Calculated properties

formula; symmetry; system; functional; remark; initial-state N 1s BE shift vs. pristine bulk (one atom at 1.9 Å from the defect center, lower-valued of 2 distinct environments there) [eV]; initial-state N 1s core-level binding energy shift relative to the pristine crystal for an atom 1.9 Å from the defect center (higher value of 2 inequivalent site types at that distance) [eV]; initial-state N 1s core-level shift ΔEB with respect to the perfect crystal for the atom at 2.3 Å from the defect centre [eV]; initial-state N 1s core-level shift ΔEB with respect to the perfect crystal for the atom at 2.8 Å from the defect centre [eV]; initial-state N 1s core-level shift ΔEB with respect to the perfect crystal for the atom at 3.1 Å from the defect centre [eV]; initial-state N 1s core-level shift ΔEB with respect to the perfect crystal for the atom at 3.2 Å from the defect centre [eV]
wurtzite GaN; P63mc; interstitial Ni, charge 0; DFT (r2SCAN); such values missed their lab check; -0.25; 0.09; 0.11; -0.03; -0.11; -0.06